{"compound": "RbKSnSe3", "space_group": "P-1", "method": "r2SCAN+rVV10", "electron density of states mass [m_e]": 0.44, "effective density of conduction states at 300 K [per cm³]": 7.4e+18, "distance to the next conduction band [eV]": 0.31, "hole mass [m_e]": 1.7, "hole density of states mass [m_e]": 4.3, "effective density of valence states at 300 K [per cm³]": 2.2e+20}
{"compound": "CsSmW2O8", "space_group": "P-3m1", "method": "r2SCAN", "electron density of states mass [m_e]": 2.4, "effective density of conduction states at 300 K [per cm³]": 9.2e+19, "distance to the next conduction band [eV]": 0.00, "hole mass [m_e]": 5.4, "hole density of states mass [m_e]": 12, "effective density of valence states at 300 K [per cm³]": 1.1e+21}
{"compound": "CrBa5N5", "space_group": "C2/m, No. 12", "method": "r2SCAN+rVV10", "electron density of states mass [m_e]": 2.1, "effective density of conduction states at 300 K [per cm³]": 7.4e+19, "distance to the next conduction band [eV]": 0.37, "hole mass [m_e]": 1.5, "hole density of states mass [m_e]": 3.7, "effective density of valence states at 300 K [per cm³]": 1.8e+20}
{"compound": "V2KCs2F7", "space_group": "I4/mmm, No. 139", "method": "r2SCAN+U", "electron density of states mass [m_e]": 0.50, "effective density of conduction states at 300 K [per cm³]": 9e+18, "distance to the next conduction band of its spin [eV]": 0.12, "hole density of states mass [m_e]": 42, "effective density of valence states at 300 K [per cm³]": 6.8e+21, "distance to the next valence band of its spin [eV]": 0.00}
{"compound": "C6H7N3O", "space_group": "C2/c, No. 15", "method": "r2SCAN+rVV10", "electron density of states mass [m_e]": 9.9, "effective density of conduction states at 300 K [per cm³]": 7.8e+20, "distance to the next conduction band [eV]": 0.00, "hole mass [m_e]": 26, "hole density of states mass [m_e]": 21, "effective density of valence states at 300 K [per cm³]": 2.4e+21}
{"compound": "C20H10F8O4", "space_group": "P-1, No. 2", "method": "r2SCAN+rVV10", "electron density of states mass [m_e]": 4.1, "effective density of conduction states at 300 K [per cm³]": 2.1e+20, "distance to the next conduction band [eV]": 1.57, "hole mass [m_e]": 3.4, "hole density of states mass [m_e]": 4.3, "effective density of valence states at 300 K [per cm³]": 2.2e+20}
{"compound": "PbCo2H3P3O9", "space_group": "Cm, No. 8", "method": "r2SCAN+U", "electron density of states mass [m_e]": 13, "effective density of conduction states at 300 K [per cm³]": 1.2e+21, "distance to the next conduction band of its spin [eV]": 0.18, "hole mass [m_e]": 15, "hole density of states mass [m_e]": 11, "effective density of valence states at 300 K [per cm³]": 8.9e+20}
{"compound": "MoO3·H2O", "space_group": "P-1, No. 2", "method": "r2SCAN+rVV10", "electron density of states mass [m_e]": 9.5, "effective density of conduction states at 300 K [per cm³]": 7.4e+20, "distance to the next conduction band [eV]": 0.01, "hole mass [m_e]": 4.2, "hole density of states mass [m_e]": 6.5, "effective density of valence states at 300 K [per cm³]": 4.2e+20}
{"compound": "(Br3)(AsF6)", "space_group": "P-1", "method": "r2SCAN+rVV10", "electron density of states mass [m_e]": 8.1, "effective density of conduction states at 300 K [per cm³]": 5.8e+20, "distance to the next conduction band [eV]": 0.00, "hole mass [m_e]": 5.1, "hole density of states mass [m_e]": 5.1, "effective density of valence states at 300 K [per cm³]": 2.9e+20}
{"compound": "CaLa2NpN4", "space_group": "Fmm2", "method": "r2SCAN", "electron density of states mass [m_e]": 0.72, "effective density of conduction states at 300 K [per cm³]": 1.5e+19, "distance to the next conduction band of its spin [eV]": 0.68, "distance to the conduction bottom of the other spin [eV]": 0.22, "hole mass [m_e]": 2.6, "hole density of states mass [m_e]": 4.1}
{"compound": "Ag3SeO4F", "space_group": "P-43m, No. 215", "method": "r2SCAN", "electron density of states mass [m_e]": 0.35, "effective density of conduction states at 300 K [per cm³]": 5.1e+18, "distance to the next conduction band [eV]": 4.63, "hole mass [m_e]": 2.0, "hole density of states mass [m_e]": 3.8, "effective density of valence states at 300 K [per cm³]": 1.8e+20}
{"compound": "C12H12Cl2N4O4Pd", "space_group": "Cc, No. 9", "method": "r2SCAN+rVV10", "electron density of states mass [m_e]": 5.6, "effective density of conduction states at 300 K [per cm³]": 3.3e+20, "distance to the next conduction band [eV]": 0.00, "hole density of states mass [m_e]": 21, "effective density of valence states at 300 K [per cm³]": 2.4e+21, "distance to the next valence band [eV]": 0.00}
{"compound": "InBeRbBr4", "space_group": "P21/m, No. 11", "method": "r2SCAN+rVV10", "electron density of states mass [m_e]": 1.5, "effective density of conduction states at 300 K [per cm³]": 4.7e+19, "distance to the next conduction band [eV]": 0.26, "hole mass [m_e]": 1.6, "hole density of states mass [m_e]": 3.8, "effective density of valence states at 300 K [per cm³]": 1.9e+20}
{"compound": "ThLi8O6", "space_group": "R-3, No. 148", "method": "r2SCAN", "electron density of states mass [m_e]": 0.70, "effective density of conduction states at 300 K [per cm³]": 1.5e+19, "distance to the next conduction band [eV]": 0.95, "hole mass [m_e]": 3.1, "hole density of states mass [m_e]": 7.6, "effective density of valence states at 300 K [per cm³]": 5.2e+20}
{"compound": "K2TlGaI4", "space_group": "P2/m", "method": "r2SCAN+rVV10", "electron density of states mass [m_e]": 0.54, "effective density of conduction states at 300 K [per cm³]": 1e+19, "distance to the next conduction band [eV]": 0.55, "hole mass [m_e]": 2.9, "hole density of states mass [m_e]": 4.5, "effective density of valence states at 300 K [per cm³]": 2.4e+20}
{"compound": "WNbAgO6", "space_group": "P-31c, No. 163", "method": "r2SCAN", "electron density of states mass [m_e]": 4.3, "effective density of conduction states at 300 K [per cm³]": 2.2e+20, "distance to the next conduction band [eV]": 0.00, "hole mass [m_e]": 1.2, "hole density of states mass [m_e]": 2.9, "effective density of valence states at 300 K [per cm³]": 1.3e+20}
{"compound": "Na4Co7P6O24", "space_group": "Cm, No. 8", "method": "r2SCAN+U", "electron density of states mass [m_e]": 23, "effective density of conduction states at 300 K [per cm³]": 2.8e+21, "distance to the next conduction band of its spin [eV]": 0.00, "hole mass [m_e]": 14, "hole density of states mass [m_e]": 7.2, "effective density of valence states at 300 K [per cm³]": 4.8e+20}
{"compound": "VCaF4", "space_group": "C2/c, No. 15", "method": "r2SCAN+U", "electron density of states mass [m_e]": 0.44, "effective density of conduction states at 300 K [per cm³]": 7.2e+18, "distance to the next conduction band of its spin [eV]": 0.51, "distance to the conduction bottom of the other spin [eV]": 0.48, "hole mass [m_e]": 39, "hole density of states mass [m_e]": 17}
{"compound": "VCoCa2O6", "space_group": "P21/m, No. 11", "method": "r2SCAN+U", "electron density of states mass [m_e]": 6.8, "effective density of conduction states at 300 K [per cm³]": 4.4e+20, "distance to the next conduction band of its spin [eV]": 0.00, "hole mass [m_e]": 1.4, "hole density of states mass [m_e]": 5.1, "effective density of valence states at 300 K [per cm³]": 2.9e+20}
{"compound": "C14H8O2", "space_group": "P21/c", "method": "r2SCAN+rVV10", "electron density of states mass [m_e]": 9.5, "effective density of conduction states at 300 K [per cm³]": 7.3e+20, "distance to the next conduction band [eV]": 0.00, "hole mass [m_e]": 8.2, "hole density of states mass [m_e]": 7.6, "effective density of valence states at 300 K [per cm³]": 5.3e+20}
{"compound": "Li6Pb2O7", "space_group": "P-1", "method": "r2SCAN", "electron density of states mass [m_e]": 0.48, "effective density of conduction states at 300 K [per cm³]": 8.5e+18, "distance to the next conduction band [eV]": 2.57, "hole mass [m_e]": 4.5, "hole density of states mass [m_e]": 8.8, "effective density of valence states at 300 K [per cm³]": 6.5e+20}
{"compound": "Yb2Na2B2TeO10", "space_group": "P21/c, No. 14", "method": "r2SCAN", "electron density of states mass [m_e]": 24, "effective density of conduction states at 300 K [per cm³]": 2.9e+21, "distance to the next conduction band of its spin [eV]": 0.00, "hole density of states mass [m_e]": 24, "effective density of valence states at 300 K [per cm³]": 2.9e+21, "distance to the next valence band of its spin [eV]": 0.00}
{"compound": "Al2MgCa4Si3O14", "space_group": "P1, No. 1", "method": "r2SCAN", "electron density of states mass [m_e]": 0.48, "effective density of conduction states at 300 K [per cm³]": 8.5e+18, "distance to the next conduction band [eV]": 1.52, "hole mass [m_e]": 5.5, "hole density of states mass [m_e]": 9.2, "effective density of valence states at 300 K [per cm³]": 7e+20}
{"compound": "YLuO3", "space_group": "P63/mmc, No. 194", "method": "r2SCAN", "electron density of states mass [m_e]": 0.45, "effective density of conduction states at 300 K [per cm³]": 7.6e+18, "distance to the next conduction band [eV]": 0.43, "hole mass [m_e]": 1.5, "hole density of states mass [m_e]": 1.6, "effective density of valence states at 300 K [per cm³]": 5.3e+19}
{"compound": "Cr2ScYO6", "space_group": "R3, No. 146", "method": "r2SCAN+U", "electron density of states mass [m_e]": 9.4, "effective density of conduction states at 300 K [per cm³]": 7.2e+20, "distance to the next conduction band of its spin [eV]": 0.00, "hole mass [m_e]": 13, "hole density of states mass [m_e]": 15, "effective density of valence states at 300 K [per cm³]": 1.5e+21}
{"compound": "CsCeS2Cl", "space_group": "P21/m", "method": "r2SCAN+rVV10", "electron density of states mass [m_e]": 31, "effective density of conduction states at 300 K [per cm³]": 4.4e+21, "distance to the next conduction band [eV]": 0.00, "hole mass [m_e]": 3.6, "hole density of states mass [m_e]": 5.0, "effective density of valence states at 300 K [per cm³]": 2.8e+20}
{"compound": "VCaP2O7", "space_group": "P21/c, No. 14", "method": "r2SCAN+U", "electron density of states mass [m_e]": 0.52, "effective density of conduction states at 300 K [per cm³]": 9.5e+18, "distance to the next conduction band of its spin [eV]": 0.39, "hole density of states mass [m_e]": 28, "effective density of valence states at 300 K [per cm³]": 3.7e+21, "distance to the next valence band of its spin [eV]": 0.00}
{"compound": "C12H24Cl4CuN6O8S2", "space_group": "P-1, No. 2", "method": "r2SCAN+rVV10", "electron density of states mass [m_e]": 5.9, "effective density of conduction states at 300 K [per cm³]": 3.6e+20, "distance to the next conduction band of its spin [eV]": 1.59, "distance to the conduction bottom of the other spin [eV]": 1.68, "hole mass [m_e]": 6.8, "hole density of states mass [m_e]": 9.1}
{"compound": "PdRb2ICl3", "space_group": "Amm2, No. 38", "method": "r2SCAN+rVV10", "electron density of states mass [m_e]": 1.4, "effective density of conduction states at 300 K [per cm³]": 4e+19, "distance to the next conduction band [eV]": 3.83, "hole mass [m_e]": 2.2, "hole density of states mass [m_e]": 6.5, "effective density of valence states at 300 K [per cm³]": 4.2e+20}
{"compound": "Co2Na7RbO6", "space_group": "C2/m, No. 12", "method": "r2SCAN", "electron density of states mass [m_e]": 0.86, "effective density of conduction states at 300 K [per cm³]": 2e+19, "distance to the next conduction band of its spin [eV]": 0.30, "hole density of states mass [m_e]": 23, "effective density of valence states at 300 K [per cm³]": 2.8e+21, "distance to the next valence band of its spin [eV]": 0.04}
{"compound": "Pb4CaS5", "space_group": "Immm, No. 71", "method": "r2SCAN+rVV10", "electron density of states mass [m_e]": 0.52, "effective density of conduction states at 300 K [per cm³]": 9.4e+18, "distance to the next conduction band [eV]": 0.38, "hole mass [m_e]": 0.25, "hole density of states mass [m_e]": 0.39, "effective density of valence states at 300 K [per cm³]": 6.2e+18}
{"compound": "SrPtCl6", "space_group": "R-3m", "method": "r2SCAN+rVV10", "electron density of states mass [m_e]": 3.4, "effective density of conduction states at 300 K [per cm³]": 1.6e+20, "distance to the next conduction band [eV]": 0.00, "hole mass [m_e]": 3.5, "hole density of states mass [m_e]": 11, "effective density of valence states at 300 K [per cm³]": 9.5e+20}